Simulation summary

GGA-PBEsol gives Sr2ZrRuO6 (I4/m) (+1.2% uniaxial strain along [100]) a calculated electronic band gap of 0.00 eV.
r2SCAN meta-GGA gives TiO2(B) (C2/m) a calculated electronic band gap of 3.20 eV. In experiments on TiO2 (C2/m), the band gap is 3.0 eV (TiO2 (B), n-type).
PBE0@PBE gives indium aluminum nitride (InAlN2) (R3m) (under 6 GPa) a calculated electronic band gap of 2.65 eV. As measured, Al0.5In0.5N (alloy, wurtzite, P63mc) has an optical gap of 2.56 eV (film, sputtered on sapphire, degenerate n-type 10^20-10^21 cm-3, Burstein-Moss shifted).
HSE06@PBE gives HfZrGe2O8 (I-4) (+2% biaxial strain in the (001) plane, other dimensions held) a calculated electronic band gap of 5.56 eV.
HSE06@PBE predicts that Ca3NAs (Pm-3m) (at the lattice parameters of Ca3NP) has a calculated electronic band gap of 1.76 eV.
GGA-PBEsol predicts that HfNb (C2/m) has a calculated electronic band gap of 0.00 eV. Experimentally, HfNb (phase not stated) has a band gap of 0 eV (a metal, no gap).
HSE06@PBE predicts that MgCd2SeTe2 (Cm) (+3% uniaxial strain along [010]) has a calculated electronic band gap of 1.80 eV.
GGA-PBEsol gives Li3Mg3Ag2 intermetallic (Amm2) ((001)-plane biaxial strain: +1%) a calculated electronic band gap of 0.00 eV.